Calculated properties

| compound | space group | system | method | remark | result |
|---|---|---|---|---|---|
| RuAl (ruthenium aluminide) | Pm-3m, No. 221 | vanadium replacing Ru | r²SCAN + defect scattering theory | not checked against measurements | residual resistivity per atomic percent in the dilute limit 5.72 μΩ cm per at.% |
| beryllium–thallium neutral-atom pair in isolation | - | lowest state found, referenced to the free atoms | scalar-relativistic MP2 | not checked against measurements; lacks spin-orbit coupling, which matters here | potential energy of interaction with the atoms 0.7 Å apart 199.4 eV; potential energy of interaction with the atoms 0.8 Å apart 122.8 eV; potential energy of interaction with the atoms 0.9 Å apart 77.29 eV; potential energy of interaction with the atoms 1 Å apart 49.91 eV; potential energy of interaction with the atoms 1.1 Å apart 32.95 eV; potential energy of interaction with the atoms 1.2 Å apart 22.07 eV |
| Cu vacancy in the (111) surface of fcc Cu | - | unreconstructed surface | PBEsol | the same calculation in r2SCAN missed its lab check on pure metals' adatoms | migration energy 0.75 eV; activation energy of diffusion, formation plus migration 1.68 eV |
| aqueous-phase hydrolysis of the Si-N linkage by water in the Si(CH3)(NH2)2-NHSiH3 cluster representing SiCN | - | associative pathway in pure water, 3 extra explicit H2O | ωB97M-V/C-PCM//B3LYP-D4 | this method missed its lab check; in ωB97M-V/SMD it lies below a neighboring minimum, so is no barrier from that side | relative Gibbs energy of the third transition state (hydrogen transfer, 25 °C, separated reactants = 0) 39.1 kJ/mol |